Within r²SCAN, Na8Ti8S31 [P1] is found to have a high-frequency dielectric constant ε∞ (r2SCAN) of 6.35. Within r²SCAN, Ra2MgMoO6 [Fm-3m] is found to have a high-frequency dielectric constant ε∞ (r2SCAN) of 4.53. Within r²SCAN, Be2GaGeSiN5 [C2221] is found to have a high-frequency dielectric constant ε∞ (r2SCAN) of 4.74. Within r²SCAN, matlockite-type SmOCl is found to have a high-frequency dielectric constant ε∞ (r2SCAN) of 4.06.